{"formula": "ordered Zr0.5Ti0.5C (010)", "sg": "Pmmn, No. 59", "case": "9.6-Å-thick slab", "xc": "LDA", "calculated band gap Eg [eV]": 0.0}
{"formula": "ordered Mg0.25Zn0.125Cd0.625O", "sg": "Cm, No. 8", "xc": "AM05", "calculated band gap Eg [eV]": 0.6}